First-principles data

Within HSE06, the (100) surface of GaAl2PSb2 [Imm2] (8.4 Å film) is found to have a mean NN distance of 2.450 angstrom, a slab thickness between the outermost nuclei of 7.012 angstrom and a smallest interatomic separation of 2.317 angstrom.
Within r²SCAN, the (001) surface of Zr2Ag4Zn3 [Fmmm] (13.4 Å film) is found to have a mean NN distance of 2.703 angstrom, a slab thickness between the outermost nuclei of 11.40 angstrom and a smallest interatomic separation of 2.506 angstrom.
Within r²SCAN, the (100) facet of Ni3CoFe [No. 107] (d_slab = 3.7 Å) is found to have a mean NN distance of 2.321 angstrom, a slab thickness between the outermost nuclei of 2.307 angstrom and a smallest interatomic separation of 2.184 angstrom.
Within GGA-PBEsol, a (100) thin film of In2ZnPd2 (~10 Å thick, indexed on the ordered crystal's axes, outermost In replaced by Tl) is found to have a mean NN distance of 2.639 angstrom, a geometric thickness (center to center of the outermost atoms) of 9.700 angstrom and a dNN between a substituted site and the rest of the film of 3.017 angstrom.